r2SCAN meta-GGA predicts that Ba$_3$Ge$_2$O$_7$ [C2, No. 5] has a formation energy from the elements of -2.58 eV per atom.
r2SCAN meta-GGA gives NaAgCu$_2$Se$_2$ (sodium silver copper selenide) [P4/nmm, No. 129] a formation energy from the elements of -0.41 eV per atom.
r2SCAN meta-GGA gives Mg$_5$Ni$_3$Mn$_2$O$_9$ (magnesium nickel manganese oxide) [P4/mmm, No. 123] a formation energy from the elements of -2.15 eV per atom.
r2SCAN meta-GGA gives ReTcCoP [I-4] a formation energy from the elements of -0.26 eV per atom.
r2SCAN+rVV10 gives RbAg2NbS4 [C2/m] a formation energy from the elements of -0.82 eV per atom.
GGA-PBE gives Rb2TaF7 [P-4m2] a formation energy from the elements of -3.20 eV per atom.
r2SCAN meta-GGA gives HfClF$_3$ [Pnma, No. 62] a formation energy from the elements of -3.48 eV per atom.
GGA-PBE predicts that BaLa$_2$CoS$_5$ (barium lanthanum cobalt sulfide) [I4/mcm, No. 140] has a formation energy from the elements of -1.76 eV per atom.